compound & symmetry & theory & remark & result \\
\hline
Pt(111) on Y2Si2O7(110) (thortveitite structure) & - & r2SCAN+rVV10 & - & spacing 2.13 Å \\
Pmc21 AlGaN2(010) [wurtzite (10-10)] on R-3c Al2O3(01-12) & - & r2SCAN+rVV10 & - & work of separation 1.26 J/m²; shortest distance across 1.92 Å; interface dipole -0.0366 eV \\
Pnma LaBO$_{3}$(101)/I4/mmm Ba$_{2}$ZrS$_{4}$(001) stack & - & r2SCAN+rVV10 with HSE06 band edges & - & valence offset (film less substrate) -2.02 eV; conduction offset (film less substrate) 3.35 eV \\
P6$_{3}$/mmc PtSn(10-10) grown on P-3m1 La$_{2}$O$_{2}$Se(01-11) & - & r2SCAN+rVV10 & this method failed a lab check: work of separation & work of separation 0.683 J/m² \\
Mo0.75W0.25Se2 on ZrSSe & - & r2SCAN+rVV10 & - & binding energy 15.7 meV/Å²; spacing 3.47 Å; interface dipole -0.0952 eV \\
Fm-3m Cu(100) grown on Fdd2 Sr$_{3}$P$_{4}$(110) & - & r2SCAN+rVV10 & - & shortest distance across 2.24 Å; interface dipole 1.52 eV \\
AlSb/Hg$_{0.1875}$Zn$_{0.8125}$Se$_{0.25}$Te$_{0.75}$ heterojunction grown on AlSb(110) & - & HSE06 + SOC & this method failed a lab check: barrier for electrons & electron barrier from the first layer into the second -0.701 eV \\
Pm-3m NdZn(111) on Pmc21 AlInN2(100) [wurtzite (11-20)], fit 2 & - & r2SCAN+rVV10 & - & shortest distance across 1.95 Å; interface dipole -0.352 eV \\
Cmcm NiB(110) grown on I4$_{1}$/a BaWO$_{4}$(001) & - & r2SCAN+rVV10 & - & shortest distance across 1.99 Å; interface dipole 1.14 eV \\
GaS/WSeS bilayer & - & r2SCAN+rVV10 with HSE06 band edges & this method failed a lab check: barrier for holes & hole barrier from the lower sheet into the upper 0.917 eV \\
PbO/SnSb$_{2}$Te$_{4}$ bilayer & - & HSE06 with r2SCAN's spin-orbit shift & - & computed lower sheet's gap 0.585 eV; computed upper sheet's gap 3.56 eV \\
Pmmn Cu$_{3}$Al(001) grown on P6$_{3}$/mmc WSe$_{2}$(0001) & - & r2SCAN+rVV10 & this method failed a lab check: work of separation & work of separation 0.591 J/m² \\
R3m InSe(0001)/P2/c GdTaO$_{4}$(010) stack & - & r2SCAN+rVV10 with HSE06 band edges & 4f levels left out & valence offset (film less substrate) 2.54 eV; conduction offset (film less substrate) -1.93 eV \\
P2$_{1}$/c SrBiO$_{3}$(10-1) grown on F-43m ZnTe(110) & - & r2SCAN+rVV10 & - & work of separation 1.18 J/m²; shortest distance across 1.88 Å; interface dipole -0.799 eV \\
Co$_{3}$Cr/ZrO$_{2}$ & - & r²SCAN & a learned potential made the glass; this method failed a lab check: effective work function on HfO₂ & effective work function 4.35 eV \\
Fm-3m LaSe(100) grown on F-43m TiPtSn(110), coincidence cell 2 & - & r2SCAN+rVV10 & - & shortest distance across 2.89 Å; interface dipole -2.25 eV \\
P4/mmm MnIr(110) grown on Cmcm ScGe$_{2}$(010) & - & r2SCAN+rVV10 & - & work of separation 4.89 J/m²; shortest distance across 2.59 Å; contact potential -0.309 eV \\
P6$_{3}$/mmc Mg(0001) grown on Fm-3m CaF$_{2}$(111) & - & r2SCAN+rVV10 & - & shortest distance across 2.05 Å; interface dipole 1.23 eV \\
P-3m1 La$_{2}$O$_{2}$Se(0001) grown on P-3m1 TiS$_{2}$(0001) & - & r2SCAN+rVV10 & - & work of separation 0.427 J/m²; shortest distance across 3.04 Å; interface dipole -1.44 eV \\
Pm-3n Nb$_{3}$Au(100) grown on P-3m1 Ge$_{2}$Sb$_{2}$Te$_{5}$(0001), coincidence cell 2 & - & r2SCAN+rVV10 & - & shortest distance across 2.75 Å; interface dipole -1.00 eV \\
P4/nmm CaHI(001)/F-43m InP(110) stack & - & r2SCAN+rVV10 with HSE06 band edges & - & valence offset (film less substrate) -1.38 eV; conduction offset (film less substrate) 1.16 eV \\
F-43m AlAs(110) grown on I4/m Ba$_{2}$CaWO$_{6}$(101), coincidence cell 4 & - & r2SCAN+rVV10 & - & work of separation 1.05 J/m²; shortest distance across 1.71 Å; interface dipole 3.39 eV \\
F-43m ZnTe(110) on Fm-3m NiO(100), fit 2 & - & r2SCAN+rVV10 with HSE06 band edges & - & valence offset (film less substrate) 0.416 eV; conduction offset (film less substrate) -2.18 eV \\
Pnma SrCO$_{3}$(001) grown on P6$_{3}$/mmc InGaO$_{3}$(0001) & - & r2SCAN+rVV10 & - & work of separation 0.899 J/m²; shortest distance across 1.96 Å; interface dipole -2.10 eV \\
P4$_{2}$/mnm MnO$_{2}$(100) grown on Fm-3m NiO(100) & - & r2SCAN+rVV10 & - & work of separation 1.54 J/m²; shortest distance across 1.94 Å; interface dipole 2.49 eV \\
C2/m TiO(20-1) grown on P6$_{3}$/mmc Cd(10-11), coincidence cell 3 & - & r2SCAN+rVV10 & - & work of separation 1.45 J/m²; shortest distance across 2.75 Å; contact potential -1.19 eV \\
Fm-3m Al(100) grown on Ia-3 Lu$_{2}$O$_{3}$(110) & - & r2SCAN+rVV10 & this method failed a lab check: work of separation & work of separation 1.21 J/m² \\
P63/mcm Sc5Si3(10-10) on Cmce CoGe2(201) & - & r2SCAN+rVV10 & - & work of separation 2.88 J/m²; shortest distance across 2.42 Å; contact potential -1.74 eV \\
Pm-3m Ca$_{3}$SnO(110)/I4/mcm SrS$_{2}$(112) stack & - & r2SCAN+rVV10 with HSE06 band edges & - & valence offset (film less substrate) 1.77 eV; conduction offset (film less substrate) -0.370 eV \\
PtSeTe/HfNCl bilayer & - & r2SCAN+rVV10 & - & binding energy 12.7 meV/Å²; spacing 3.68 Å; interface dipole 0.0999 eV \\
GeBi$_{2}$Te$_{4}$/In2Se3-tet bilayer & - & r2SCAN+rVV10 & - & binding energy 13.0 meV/Å²; spacing 3.59 Å; interface dipole 0.000237 eV \\
Zn$_{3}$BeSe$_{4}$(110) surface & P-43m, cubic & r²SCAN & - & surface energy 0.4 J/m² \\